{"compound": "In₄PtMg", "space_group": "I4/mcm, tetragonal", "method": "r2SCAN", "N(EF) [per eV per atom]": 0.39}
{"compound": "IrNi₃Mg₂", "space_group": "P6₃/mmc, hexagonal", "method": "r2SCAN", "N(EF) [per eV per atom]": 0.47}
{"compound": "Al₃Au₄Y", "space_group": "P4/mmm, tetragonal", "method": "r2SCAN", "N(EF) [per eV per atom]": 0.45}
{"compound": "GaCoTb", "space_group": "Pnma, orthorhombic", "method": "r2SCAN", "N(EF) [per eV per atom]": 0.48}
{"compound": "Zr3FeRu2", "space_group": "P4/mmm", "method": "r2SCAN", "N(EF) [per eV per atom]": 0.32}
{"compound": "ZnPdCaSr", "space_group": "R3m, rhombohedral", "method": "r2SCAN+rVV10", "N(EF) [per eV per atom]": 0.53}
{"compound": "RhSc₂Si₃", "space_group": "P6₃/mmc, hexagonal", "method": "r2SCAN", "N(EF) [per eV per atom]": 0.29}
{"compound": "Rh₃MgSc₄", "space_group": "P4/mmm, tetragonal", "method": "r2SCAN", "N(EF) [per eV per atom]": 0.70}
{"compound": "Ga₂WZr₆", "space_group": "P6̄2m, hexagonal", "method": "r2SCAN", "N(EF) [per eV per atom]": 0.62}
{"compound": "Pd₂ScSi₂", "space_group": "Cmc2₁, orthorhombic", "method": "r2SCAN", "N(EF) [per eV per atom]": 0.46}
{"compound": "Ca6PdAg3", "space_group": "P21/m", "method": "r2SCAN", "N(EF) [per eV per atom]": 0.59}
{"compound": "SnHgCu₂Se₃S", "space_group": "Cm, monoclinic", "method": "r2SCAN", "N(EF) [per eV per atom]": 0.006}